Computed values

With r²SCAN (on a learned potential's structures, which DFT didn't relax again where its forces were small, with any size correction from that potential's own relaxations), we obtain for TiCu3 [Pmmn] (ion: Cu, by: vacancy, directions: 1) a migration barrier for Cu by vacancies along the easiest path of 1.13 eV.